Crystal, Space group, Case, Method, Remark, Result, experimental value
HfZrS4, C2/m, "sheet, 1 layer", LDA, -, ionisation energy 6.54 eV, -
AlGa₃PAs₃(010) surface, Cm, 7.9 Å thick film, HSE06@PBE, -, ionisation energy 5.55 eV, -
WMo₃O₁₂ (tungsten molybdenum oxide), Cm, -, r2SCAN, doubtful, electron effective mass m* 0.87 m₀, -
Cs₂Rb₂Au₇Sn₂ intermetallic, R3m, -, PET-OMat-S (machine-learned potential), -, G_VRH 10.41 GPa; VRH Young's modulus 28.21 GPa; frequency of the highest optical mode at Γ in the computed cell 166.2 1/cm; ΔH_mix relative to Cs₄Au₇Sn₂ (R-3m) and Rb₄Au₇Sn₂ (R-3m) 0.806 meV atom⁻¹; VRH Poisson's ratio 0.355; longitudinal sound velocity vl (polycrystalline) 2.392 km s⁻¹, -
silicon(IV) oxide(010) surface, Pna2₁, 10.6 Å thick film, PBEsol, -, surface energy 2.02 J/m^2, "SiO2 (amorphous): mean surface energy 0.259 J/m² (296 K, heat of solution)"
MgZn₃O₄ (magnesium zinc oxide), Amm2, -, PBE, -, unit-cell parameter a 3.295 angstrom; unit-cell parameter b 7.928 angstrom; unit-cell parameter c 7.903 angstrom; mass per unit volume 4.576 g/cm3; avg. NN distance rNN 1.971 angstrom; closest atom–atom distance 1.962 angstrom, -
bcc wolfram, -, "V_{W}⁰ center, 32-atom supercell, referenced to the pure elements", PET-MAD-S 1.6 (machine-learned potential), -, defect formation energy 3.20 eV, "W (bcc, Im-3m): vacancy formation energy 3.6 eV (quenching)"
SnGeO₄, Pmn2₁, "V_{O}⁰ center (next to 2 Ge and 1 Sn), 24-atom supercell, referenced to the pure elements", PBEsol, -, defect formation energy 4.30 eV, -
ZrTiPt₂Si₂ (zirconium titanium platinum silicide), Pmn2₁, "(100)-oriented surface, 5.8 Å thick film", vdW-DF-C09, -, calculated Eg 0.00 eV, -
TaNbN2, P-3m1, -, PET-OMAD-S (machine-learned potential), -, stiffness matrix element C44 207.9 GPa, -
Al₃In₂As₄Sb, R3m, -, PET-MAD-S 1.6 (machine-learned potential), without LO-TO splitting, highest Γ-point phonon frequency 379 1/cm, -
wurtzite ZnS, P63mc, "(10-10) surface, 10.0 Å film", PBE, -, E_vac − E_CBM 3.77 eV, "ZnS (zincblende, F-43m): electron affinity 3.9 eV"
SnGe2SeTe2, Cm, -, PBE, -, calculated max. energy gap near EF 0.345 eV; calculated electronic gap between occupied and empty levels 0.345 eV, -
Ge₆Si, C2/m, "V_{Si}⁰ center, 56-site supercell, μ_Si at the Si-rich limit", PET-OMat-S (machine-learned potential), -, defect formation energy 2.16 eV, -
GaBP2, R3m, "Si substituting for Ga, under +1% of biaxial strain in the (0001) plane ({111} on the underlying cubic axes), 1 in 7", optB88-vdW, doubtful: it includes the strain energy of another functional's geometry, substitutional energy 0.71 eV, -
AuInSn intermetallic, P3m1, "(11-20)-oriented surface, 5.6 Å thick film", PBE, -, surface energy 0.47 J/m^2, -
InAlGa₂Y₂N₆, P1, -, r2SCAN+D3(BJ)-ATM, -, formation energy from the elements -1.08 eV/atom, -
Sb4Se3S3, Pmn21, "sheet, 1 layer", SevenNet-l3i5+D3(BJ) (machine-learned potential), -, cleavage energy Ecl 0.59 J/m^2, -
cubic tungstia, -, "V_{W}⁰ center, periodic cell with 32 atoms", PBEsol, -, calculated electronic gap between occupied and empty levels 0.000 eV, -
stannic selenide(110) surface, I-42d, 10.2 Å thick film, HSE06@PBE, -, calculated Eg 1.96 eV, "bulk SnSe2 (CdI2 type, P-3m1): band gap 0.97 eV (single crystal, 300 K, indirect, forbidden transitions, optical absorption edge)"
HfGeSi₄N₈, Pm, -, MACE-MPA-0 (machine-learned potential), -, bulk modulus B 192 GPa, -
HgPb₃SeTe₃(010) surface, Amm2, 18.2 Å thick film, PBE, -, ionisation energy 4.48 eV, -
wurtzite zinc monoselenide, -, "Hᵢ⁰ center, periodic cell with 36 atoms", vdW-DF, -, cell spin magnetic moment 1 μB; maximum local spin moment 0.385 μB, -
KScBr₄ (potassium scandium bromide), Cmmm, "(010)-oriented surface, 10.6 Å thick film", PBEsol, -, calculated Eg 2.45 eV, -
AlTa₄C₃ MAX phase, -, "Hg_{Al} center, 12.5% Hg doping", r2SCAN, -, unit-cell parameter a 3.126 angstrom; unit-cell parameter c 24.27 angstrom; average distance from the impurity site to the 12 nearest atoms 3.027 angstrom; per-atom volume change ΔV/V0 0.557 %, -
Li₃Ga₂AlO₆ (lithium gallium aluminum oxide), C2/m, -, MACE-MPA-0 (machine-learned potential), -, G_VRH 87.64 GPa; VRH Young's modulus 217.0 GPa, -
GaCu₂BS₄(100) surface, I-4, 7.6 Å thick film, PBE+D3(BJ), doubtful: it includes the strain energy of another functional's geometry, surface energy 1.36 J/m^2, -
In₅GaSe₆ (indium gallium selenide), Cm, -, PBE+D3(BJ), -, volume 28.5 Å3/atom, -
Y₃C₂I, P-3m1, "V_{Y}⁰ center (6-fold site), periodic cell with 24 atoms", PBE, -, cell spin magnetic moment 2.938 μB; maximum local spin moment 0.306 μB, -
lithium gallium disulfide(100) surface, Pmn2₁, 17.1 Å thick film, HSE06@PBE, -, E_vac − E_CBM 3.54 eV, -
PdAuSn₈ intermetallic, C222, -, PET-OMAD-S (machine-learned potential), -, G_VRH 12.31 GPa; VRH Young's modulus 34.59 GPa, -
hafnium titanate(100) surface, P-42₁m, 4.7 Å thick film, CHGNet 0.3.0 (machine-learned potential), -, surface energy 0.75 J/m^2, -